DFT results

BeAg2SiO4 (I-4) / MACE-MPA-0 (machine-learned potential) / lowest zone-center optical phonon frequency (negative if imaginary) 64.95 1/cm
BaSr2Ga4O9 (R32) / MACE-MPA-0+D3(BJ) (machine-learned potential) / lowest zone-center optical phonon frequency (negative if imaginary) -139.0 1/cm
Cs2HgF5 (P4/mmm) / r2SCAN / lowest zone-center optical phonon frequency (negative if imaginary) 42.08 1/cm
BaCd2O3 (P-3m1) / r2SCAN / lowest zone-center optical phonon frequency (negative if imaginary) 66.69 1/cm / κ_L along the c axis at 300 K 3.256 W/m-K